Na2SrPbCl6 (R3) / MACE-MPA-0 (machine-learned potential) / incompressibility 20 GPa